Calculations on a Zn atom (bonded to 4 O; 1.85 Å from the defect) at an O vacancy (charge 0; the missing O was bonded to 1 In, 1 Ga and 1 Zn; nearest metals Ga at 1.6 Å, In at 1.8 Å, Zn at 1.9 Å, Zn at 3.1 Å and Zn at 3.1 Å) in InGaZnO₄ (amorphous, low density, 5.53 g/cm³) with LAK on r2SCAN geometries (remark: such values missed their lab check; a learned potential made the glass; includes a lasting rearrangement of the glass) yield a zinc-67 quadrupolar coupling C_Q of -11.6 MHz.

With LAK on r2SCAN geometries, we obtain for a Zn atom (bonded to 4 O at 1.98 to 2.00 Å) in amorphous mixed oxide of indium, gallium and zinc in the atomic proportions 1:1:4 (defect-free, quenched sample 1) (remark: such values missed their lab check; a learned potential made the glass; the sign means little, as η is near 1) a zinc-67 quadrupolar coupling C_Q of 15.0 MHz.

Calculations on a Zn atom (bonded to 5 O; 3.98 Å from the defect) at interstitial H (charge -1; as H on metal; nearest metals Zn at 1.8 Å, In at 1.9 Å, Zn at 2.0 Å, Zn at 3.0 Å and In at 3.1 Å) in amorphous indium zinc oxide with an atomic In:Zn ratio of 1:1 with DFT (r2SCAN) (remark: such values missed their lab check; a learned potential made the glass; it may ionize in a larger cell; usually not the lowest form at this charge; the sign means little, as η is near 1) yield a zinc-67 quadrupolar coupling C_Q of -15.5 MHz and an asymmetry parameter η of the electric field gradient tensor of 0.97.

With DFT (r2SCAN), we obtain for a Zn atom (bonded to 5 O at 2.01 to 2.16 Å) (the lower in coupling of 2 such) in amorphous In-Ga-Zn oxide (In:Ga:Zn = 1:3:6) (defect-free, quenched sample 4) (remark: such values missed their lab check; a learned potential made the glass) a zinc-67 quadrupolar coupling C_Q of 14.2 MHz and an asymmetry parameter η of the electric field gradient tensor of 0.43.

Calculations on a Zn atom (bonded to 4 O; to 5 O without the defect; 3.37 Å from the defect) at an O vacancy holding two H (charge 0; as two H on metals; the missing O was bonded to 3 In and 1 Zn; nearest metals In at 2.1 Å, Zn at 2.1 Å, In at 2.2 Å, In at 2.6 Å and Zn at 2.9 Å) in amorphous indium zinc oxide with an atomic In:Zn ratio of 1:3 with LAK on r2SCAN geometries (remark: such values missed their lab check; a learned potential made the glass) yield a zinc-67 quadrupolar coupling C_Q of 18.6 MHz.

With DFT (r2SCAN), we obtain for a Zn atom (neighbours O at 1.91, 1.91 and 1.98 Å; H at 1.74 Å; nearest metal Zn at 3.03 Å; 1.74 Å from the defect) at an O vacancy holding one H (charge +1; as H on metal; the missing O was bonded to 3 In and 1 Zn; nearest metals Zn at 1.9 Å, In at 2.1 Å, In at 2.5 Å, In at 2.6 Å and Zn at 3.5 Å) in amorphous mixed oxide of indium, gallium and zinc in the atomic proportions 2:1:1 (remark: such values missed their lab check; a learned potential made the glass) a zinc-67 quadrupolar coupling C_Q of -18.0 MHz and an asymmetry parameter η of the electric field gradient tensor of 0.87.

With HSE06 on r2SCAN geometries, we obtain for a Zn atom (bonded to 4 O; 3.69 Å from the defect) at an O vacancy holding two H (charge +2; as one H on metal and a hydroxyl; the missing O was bonded to 2 Ga and 1 Zn; nearest metals Ga at 1.8 Å, Ga at 1.9 Å, Zn at 2.3 Å, Zn at 2.7 Å and Zn at 3.6 Å) in amorphous gallium zinc oxide with an atomic Ga:Zn ratio of 1:2 (remark: such values missed their lab check; a learned potential made the glass) a zinc-67 quadrupolar coupling C_Q of 10.5 MHz.